Calculated properties

the second transition state in the aqueous cleavage of the Si-P bond of SiF3-PH2 (a cluster model of phosphorus-doped silicon) by HF, 3 further explicit waters, etchant at 1 mol/L, associative path; at this point: 2 H transfers
functional: ωB97M-V/SMD//B3LYP-D4
Wiberg bond index of the Si–P bond to the leaving group: 0.78
IAO charge on the central Si atom: 1.85 e
leaving P atom charge (IAO): 0.07 e

intermediate in the aqueous cleavage of the Si-P bond of SiH2(OH)-PH2 (a cluster model of phosphorus-doped silicon) by HF2⁻ with NH4⁺, 3 further explicit waters, etchant at 1 mol/L, its parts already together, associative path; at this point: adduct
functional: ωB97M-V/SMD//B3LYP-D4
Wiberg bond index of the Si–P bond to the leaving group: 0.89
IAO charge on the central Si atom: 1.06 e
leaving P atom charge (IAO): -0.21 e
WBI(Si–F, new bond): 0.36